Computed values

An In atom (bonded to 5 O; 2.65 Å from the defect) at an O vacancy holding two H (charge +2; as one H on metal and a hydroxyl; the missing O was bonded to 3 In; nearest metals In at 2.1 Å, In at 2.1 Å, In at 2.3 Å, In at 3.4 Å and In at 3.6 Å) in amorphous In-Zn mixed oxide with a molar In-to-Zn ratio of 5:1 was studied in HSE06 on r²SCAN geometries (remark: such values missed their lab check, which had only other elements; a learned potential made the glass; includes a lasting rearrangement of the glass), where its ¹¹⁵In C_Q equals 269 MHz.
Within rev-vdW-DF2, HCl* dissociation into Cl* and H* on N-covered Mo(110) (8.0 N atoms nm⁻²) (surface cell area 1.12 nm²) (remark: this method missed its lab check on clean surfaces' barriers; an adsorbed state may be short-lived) is found to have a forward activation barrier from the adsorbed reactant of 0.57 eV.
Within harmonic transition-state theory on optB88-vdW//rev-vdW-DF2, the reaction chd* → cyclo[CH2CHCHCHCHCH]* + H* on Ru(0001) precovered with 1.9 (EtCp) per nm² (1.59 nm² cell, chd: 1,3-cyclohexadiene) (remark: the same calculation in rev-vdW-DF2 missed its lab check on clean surfaces' barriers; any barrier to entering the layer is left out; may be too fast, as any rise to the separated fragments isn't counted) is found to have a log10 of the reactive sticking probability at 300 °C, assuming no blocking by the layer of 0.0.
Within scalar-relativistic r²SCAN, a pair of neutral Na and Cl atoms in vacuum (spin treatment: unrestricted, state: lowest found) is found to have a mean-square total spin ⟨S²⟩ at a distance of 1.5 Å of 0.00, a mean-square total spin ⟨S²⟩ at a distance of 1.6 Å of 0.00, a mean-square total spin ⟨S²⟩ at a distance of 1.8 Å of 0.00 and a mean-square total spin ⟨S²⟩ at a distance of 2 Å of 0.00.